Calculated properties

r2SCAN+SOC run on Pt5Al (space group P4/mmm), neutral V_Al center, aluminum-rich, 54 atoms/cell (remark: doubtful: it includes the strain energy of another functional's geometry) finished: defect formation enthalpy ΔHf = 2.54 eV
DFT (r2SCAN) run on ScV2B6 (space group P6/mmm), neutral V vacancy, 27-atom cell, from the pure elements finished: defect formation enthalpy ΔHf = 3.76 eV
DFT (LDA) run on Ga2Al3As4Sb (space group Imm2), neutral V_Al center (site 3 of 3), 30-atom host supercell, chemical potentials taken from the elemental phases (remark: doubtful: it includes the strain energy of another functional's geometry) finished: defect formation enthalpy ΔHf = 4.21 eV
rVV10 run on Hf2Zr2TaS10 (space group P-3m1), neutral V_S center (site 5 of 5), 45-atom host supercell, chemical potentials taken from the elemental phases finished: defect formation enthalpy ΔHf = 4.09 eV
hybrid DFT (HSE06) run on MgLaSn (space group P6_3/mmc), neutral Sn_Mg center, 36-atom host supercell, chemical potentials taken from the elemental phases (remark: doubtful: it includes the strain energy of another functional's geometry) finished: defect formation enthalpy ΔHf = 0.20 eV
MS1 run on CdHg3Te4 (space group I-42m), neutral V_Hg center (site 1 of 2), 32-atom host supercell, chemical potentials taken from the elemental phases (remark: doubtful: it includes the strain energy of another functional's geometry) finished: defect formation enthalpy ΔHf = 1.80 eV
MACE-MPA-0 (machine-learned potential) run on Sr2Pd4Sn3As (space group P-4m2), neutral Sr interstitial, 30-atom cell, from the pure elements (remark: doubtful: a label or description may not fit the structure that was computed) finished: defect formation enthalpy ΔHf = 2.09 eV
DFT-PBEsol run on SiGe (space group Imm2), neutral V_Si center (site 3 of 5), silicon-rich, 32 atoms/cell finished: defect formation enthalpy ΔHf = 2.81 eV